formula & space group & functional & remark & energy of formation [eV/atom] \\
\hline
niobium monoboride (NbB) & Pnma & PET-OMat-S (machine-learned potential) & - & -0.8 \\
Ti4S5Te3 & Pm & MS-PBEl & doubtful: it includes the strain energy of another functional's geometry & -1.1 \\